HfMnPt6 (P4/mmm) by DFT (r2SCAN) => DOS at EF 0.68 per eV per atom
YCo2Al9 (P6/mmm) by DFT (r2SCAN) => DOS at EF 0.34 per eV per atom